First-principles data

BaSrCa2Au [P4/mmm] by DFT (r2SCAN) → average Bader charge of Ba 0.85 e, average Bader charge of Sr 0.10 e, average Bader charge of Ca 0.86 e, average Bader charge of Au -2.66 e